Computed values

Compound	System	Theory	Remark	Result
N$_{2}$(ads) → 2 N(ads) on Mo(110) covered with 7.1 NH nm⁻²	slab area 1.12 × 10⁻¹⁴ cm² per cell	harmonic transition-state theory on optB88-vdW//rev-vdW-DF2	the same calculation in rev-vdW-DF2 missed its lab check on clean surfaces' barriers; the layer has a lower arrangement that the search missed; the layer rearranges into a higher form than its reference, and a lower one may exist; the search may have missed a lower arrangement of the layer	log10 of the forward rate constant in s⁻¹ at 200 °C 6.5; log10 of the forward rate constant in s⁻¹ at 300 °C 7.7; log10 of the forward rate constant in s⁻¹ at 400 °C 8.5; common logarithm of the rate constant of the back reaction in s⁻¹ per site, at 300 °C and unit coverages -11.2
CH$_{3}$NCCH$_{2}$* → CH$_{3}$NCCH* + H* on Ru(10$\bar{1}$1)	-	harmonic transition-state theory on r²SCAN+rVV10//rev-vdW-DF2	the same calculation in rev-vdW-DF2 missed its lab check on barriers	log10 of the forward rate constant in s⁻¹ at 200 °C 9.8; log10 of the forward rate constant in s⁻¹ at 300 °C 10.4; log10 of the forward rate constant in s⁻¹ at 400 °C 10.8; common logarithm of the rate constant of the back reaction in s⁻¹ per site, at 300 °C and unit coverages 5.2; log10 of the reactive uptake coefficient per gas-surface collision at T = 300 °C 0.0